- monolayer WSi2N4 on Sc(0001): r²SCAN+rVV10 with HSE06 band edges (remark: this method failed a lab check: a barrier's change between two contacts, against spectra) barrier height ΦBn 0.00837 eV, barrier height ΦBp 2.69 eV
- Y2CuAl3 (space group R-3m, no. 166), partner: Al(111), face: (1 0 1): r²SCAN work of adhesion Wad on Al(111) (r2SCAN) 2.16 J m-2
- Mg (0001)/single-layer WS2 contact: r²SCAN+rVV10 unrelaxed W_sep 0.497 J m-2, equilibrium interlayer distance deq 2.74 Å, work function Φ of the contact 3.96 eV, shift of the vacuum level caused by the 2D overlayer 0.390 eV
- fcc Al (100)/tetragonal CaHI (001): r²SCAN+rVV10 with HSE06 band edges (remark: this method failed a lab check: a barrier's change between two metals on one substrate) barrier height ΦBn 1.35 eV, barrier height ΦBp 2.56 eV